Compound	Symmetry	System	Theory	Remark	Electron effective mass [electron masses]	experiment
cubic SrPtF₆	No. 225	-	GLLB-SC	doubtful	2.12	-
CdGe2O5	P-1	-	DFT-PBEsol	-	0.23	-
cubic CaSc₂O₄ (calcium scandate)	No. 227	-	r2SCAN-L	-	0.92	-
triclinic In₂SbAsS₆Se₂	No. 1	-	DFT-r2SCAN	doubtful	0.94	-
monoclinic Cu₂CdSiS₂Te₂	No. 5	-	MS-PBEl	-	0.14	-
monoclinic ScInN₂	No. 8	-	DFT (LDA)	doubtful	0.32	-
LaNiO6Br	P312	-	DFT-r2SCAN	not the ground state	1.25	-
rhombohedral YbOCl (ytterbium oxychloride)	No. 166	-3% uniaxial strain along [11-20]	MS1	-	1.20	-
hexagonal mercuric oxide	-	+0.75% biaxial strain in the (10-10) plane	r2SCAN-L	-	1.78	-
trigonal Ac₂SeTeH₂	No. 164	-	DFT-PBEsol	-	0.29	-
hexagonal K₂PbSnO₄	No. 187	-	DFT-r2SCAN	-	0.65	-
tetragonal CClN	No. 129	-	r2SCAN+D3(BJ)	-	0.82	-
hexagonal Mg₂In₂O₅	No. 194	-	WC	-	0.24	-
3R-Lu₂CCl₂	-	+2% uniaxial strain along [1-100]	DFT-r2SCAN	doubtful	0.50	-
trigonal Ca₃Ga₃Si₂SbO₁₄	No. 150	+3% biaxial strain in the (0001) plane, other dimensions held	DFT-r2SCAN	-	0.44	-
CuPt-ordered Ga₂PAs	-	-	GLLB-SC	-	0.11	-
2H-gallium phosphide	-	+1.12% shear strain between [1-100] and [11-20]	DFT-PBEsol	doubtful	0.18	GaP (F-43m): electron mass = 0.25 m_e (n-type, cyclotron mass, B along [100], pulsed-field cyclotron resonance)
MgCdZn2S4	R3m	+1.5% biaxial strain in the (0001) plane, other dimensions held	DFT-r2SCAN	-	0.20	-
Hg3HfSe2Br6	P21/c	-	DFT-r2SCAN	-	0.48	-
rhombohedral Ba₂LaTaO₆	No. 148	-0.75% uniaxial strain along [1-100]	AM05	doubtful	0.74	-
triclinic C₃H₅N₉	No. 2	-	r2SCAN+D3(BJ)	-	2.33	-
tetragonal CS₂ (carbon disulfide)	No. 136	at 2 GPa	DFT-HSE06	-	0.80	-
Cd6S2Se3Te	Pm	-0.8% uniaxial strain along [001]	GLLB-SC	-	0.11	-
monoclinic Zn₄Te₂SSe	No. 8	-	sX-LDA	-	0.17	-